DFT results

formula & case & theory & remark & ⁷¹Ga quadrupolar coupling constant C_Q [MHz] \\
\hline
amorphous InGaZnO4 (cooled at 3 K/ps) & Ga atom (bonded to 4 O; 3.85 Å from the defect) at an O vacancy (charge +2; the missing O was bonded to 2 Ga and 1 Zn; nearest metals Ga at 1.9 Å, Ga at 2.0 Å, Zn at 2.7 Å, Zn at 2.8 Å and Zn at 3.2 Å) & HSE06 on r2SCAN geometries & such values missed their lab check; a learned potential made the glass & -18.0 \\